crystal & case & method & remark & result \\
\hline
amorphous SiO$_2$ with 4.1 OH/nm² & band of the Si-O stretch of OH bonded to Si (the lower in wavenumber of 2 such; 2 modes per cell) at the reacting site after the step O-H* + SiMe3(OMe) → O-SiMe2(OMe)* + CH4, A$_{cell}$ = 1.5 nm² & r²SCAN+rVV10 & such values missed their lab check in r2SCAN+rVV10; one small patch, and a learned potential made the glass; the product may have lower forms & lowest harmonic frequency in the band 933 1/cm; harmonic vibrational frequency of the band's highest mode 964 1/cm; harmonic frequency (E ⊥ surface) 963 1/cm; ν̃_harm for in-plane polarised light 956 1/cm \\
β-Si$_3$N$_4$(0001) functionalized with NH$_2$ at 6.0/nm² and NH at 6.0/nm² & band of the wag of NH2 bonded to Hf (2 modes per cell) at the reacting site before the step N-H* + N-Hf(NH2)3* → (N)2Hf(NH2)2* + NH3 (earlier: HfCl4 binds at N-H and loses Cl as HCl, then NH3 replaces the grafted group's Cl with NH2, releasing HCl (three times)), A$_{cell}$ = 1.5 nm² & r²SCAN+rVV10 & such values missed their lab check in r2SCAN+rVV10; less sure, as it couples to atoms that were held & lowest harmonic frequency in the band 451 1/cm; harmonic vibrational frequency of the band's highest mode 479 1/cm; harmonic frequency (E ⊥ surface) 474 1/cm; ν̃_harm for in-plane polarised light 451 1/cm \\
bare α-Al2O3(0001) & band of the C-H stretch of CH3 bonded to N (the higher in wavenumber of 2 such; 2 modes per cell) at the reacting site after the step SiMe2(NMe2)2 → SiMe2(NMe2)* + NMe2*, 1.4 nm² cell & r²SCAN+rVV10 & such values missed their lab check in r2SCAN+rVV10; other bonds also changed, which the equation doesn't show; the product may have lower forms & lowest harmonic frequency in the band 3046 1/cm; harmonic vibrational frequency of the band's highest mode 3052 1/cm \\
amorphous HfO2 with 6.7 OH per nm² & band of the bend of OH bonded to two Hf (mixed with the symmetric Hf-O stretch of OH bonded to two Hf; the 6th highest in wavenumber of 6 such; 2 modes per cell), 1.2 nm² cell & r²SCAN+rVV10 & such values missed their lab check in r2SCAN+rVV10; one small patch, and a learned potential made the glass; less sure, as it couples to atoms that were held & lowest harmonic frequency in the band 461 1/cm; harmonic vibrational frequency of the band's highest mode 471 1/cm \\